Computed values

With LDA, we obtain for the (11-20) facet of CuPt-ordered Ga2AsSb (slab thickness = 4.2 Å) a VBM depth below vacuum of 5.16 eV. Calculations on neutral Li at an interstitial site (Li_i) in In1 P1 in I-4m2 (in-plane strain: +2% biaxial, plane: (001), cell size: 32 atoms, μ_In at the In-rich limit) with PET-OMAD-S (machine-learned potential) yield a formation energy E_f of -0.88 eV. Calculations on As replacing S (AsS) in Li2 Na1 P1 S4 in I-4 (1 in every 16 substituted) with PBE yield a computed largest eigenvalue gap in the neighborhood of the Fermi level of 0.938 eV and a computed electronic gap between occupied and empty levels of 0.456 eV. With RPBE, we obtain for a neutral Al vacancy (6-fold site) in YAl3O6 in C2/m (30-atom cell) a total magnetic moment per cell of 3.003 μ_B and a largest single-site spin moment (m_max) of 0.260 μ_B. Calculations on Al3 As3 Ga1 In2 P3 in Cm with PBEsol+D3(BJ) (remark: doubtful: it includes the strain energy of another functional's geometry) yield a mixing energy relative to GaAlPAs and InAlPAs in the R3m structure of -2.602 meV atom⁻¹. Calculations on O8 Si3 Sn1 in C2/m with PBEsol (remark: doubtful: it includes the strain energy of another functional's geometry) yield a heat of formation of -2.40 eV atom⁻¹. With HSE06@PBE, we obtain for the (001) facet of gamma-LiAlO2 (slab thickness = 7.8 Å) an E_vac − E_CBM of 2.17 eV. Calculations on a neutral Si-on-Ge antisite in Si2GeSn in P3m1 (36-atom cell, from the pure elements) with LDA (remark: doubtful: it includes the strain energy of another functional's geometry) yield a formation energy E_f of 0.06 eV. With PBEsol, we obtain for the (100) facet of t-ZrO2 (slab thickness = 9.0 Å) a computed minimum direct energy gap of 3.097 eV. In experiments on ZrO2 (tetragonal, P42/nmc), the smallest direct gap is 5.87 eV (film, nanostructure, 5 nm layers in Al2O3 nanolaminate, Al2O3 absorption subtracted, optical transmission and reflection). Calculations on silver subfluoride (Ag2F) in P-3m1 with r2SCAN yield a density of states within about 0.4 eV of the Fermi energy of 0.113 states/eV per atom. With PBE, we obtain for Sc2ZnPb in P4/mmm (remark: doubtful: it includes the strain energy of another functional's geometry) a heat of formation of -0.33 eV atom⁻¹. Calculations on neutral H at an interstitial site (H_i) in C3 Hf2 Ti1 in I4/mmm (30-atom cell, chemical potentials of the pure elements) with PET-OMAD-S (machine-learned potential) yield a formation energy E_f of 0.26 eV. With r2SCAN+D3(BJ), we obtain for a two-dimensional (2D) nanosheet of rhombohedral Sb2Se3 (3L) a cleaving energy of 0.33 J m-2. Calculations on the (110) facet of As1 Ta1 in I41md (slab thickness = 4.9 Å) with rSCAN (remark: doubtful: it includes the strain energy of another functional's geometry) yield a surface energy of 1.59 J m-2. Calculations on the (100) facet of As1 In1 Pd2 in Pmn21 (slab thickness = 3.5 Å) with r2SCAN (remark: doubtful: it includes the strain energy of another functional's geometry) yield a surface energy of 0.83 J m-2. Calculations on Bi1 Nb6 Sb1 in Pm-3 with AM05 yield a volume per atom of 18.2 Å^3/atom. Calculations on Ge3 Si5 in P-43m with Tersoff (force field) yield a shear modulus (VRH average) of 55.52 GPa, a Young's modulus E in the Hill approximation of 137.9 GPa, an enthalpy of mixing ΔH_mix with respect to pure Fd-3m silicon and Fd-3m germanium of 7.872 meV atom⁻¹, a VRH Poisson's ratio of 0.242, an estimated Vickers hardness (empirical correlation) of 8.384 GPa and a polycrystalline longitudinal sound velocity of 6.778 km/s. Calculations on the (10-10) facet of C2 Nb1 Ti1 in R-3m (slab thickness = 4.5 Å) with r2SCAN yield a density of states within about 0.2 eV of the Fermi energy of 0.651 states/eV per atom. With PBEsol, we obtain for the (110) surface of V2HfSi in Fm-3m (6.5 Å film) (remark: doubtful) a computed bandgap of 0.00 eV. Calculations on the (100) facet of Ba1 Te3 in P-421m (slab thickness = 4.0 Å) with PET-MAD-S 1.6 (machine-learned potential) yield a surface energy of 0.35 J m-2. Calculations on the (11-20) facet of Cd1 S1 Se1 Zn1 in R3m (slab thickness = 6.0 Å) with r2SCAN yield a surface energy of 0.36 J m-2. With r2SCAN, we obtain for Ag1 Cu6 in C2/m a lattice constant a of 8.234 angstrom, a b-axis lattice constant of 3.643 angstrom, a lattice constant c of 5.811 angstrom, a density ρ of 9.401 g/cm3, a mean nearest-neighbor separation of 2.522 angstrom and a β angle of the conventional unit cell of 97.64 degrees. Calculations on the (11-20) facet of Cd4 Mg1 Se3 Te2 in R3m (slab thickness = 4.4 Å) with LAK (remark: doubtful: it includes the strain energy of another functional's geometry) yield a surface energy of 0.28 J m-2. Calculations on Pb2 Rh3 S2 in R-3m with PBEsol yield a density of states within about 0.4 eV of the Fermi energy of 0.500 states/eV per atom.